With LDA, we obtain for InSbNAs [R3m] a density of states within about 0.2 eV of the Fermi level of 0.333 states/eV per atom. Calculations on SnTe [Cmc21] with LDA yield a density of states within about 0.2 eV of the Fermi level of 0.052 states/eV per atom.